Computed values

* originally adsorbate-free amorphous InGaZnO$_{4}$ following an uptake of 12.0 HCl per nm², cell area 1.16 nm²: r2SCAN+rVV10 (remark: a rebuilt layer, which a real surface needn't reach; one patch of a glass that a learned potential made) average Bader atomic charge before the modification, for lifted surface Zn bonded to 4 of the added Cl 1.28 e, mean net Bader charge after modification, lifted surface Zn atoms bonded to 4 added Cl atoms 1.18 e